DFT results

Compound	Symmetry	Theory	Result
AgCuLa2Pt4Zn4	P2/m	PBEsol	density of electronic states g(E) within roughly 0.4 eV on either side of the Fermi level 0.431 states/eV per atom; GH 60.66 GPa; E_VRH 158.7 GPa; highest zone-center phonon frequency of the computed cell 272.0 cm-1; E_mix (ref. LaAgPt2Zn2 and LaCuPt2Zn2, both Cccm) 0.509 meV atom⁻¹; Poisson's ratio (Voigt–Reuss–Hill average) 0.308
Nb3MoS5Se3	P3m1	PBEsol	density of electronic states g(E) within roughly 0.4 eV on either side of the Fermi level 0.553 states/eV per atom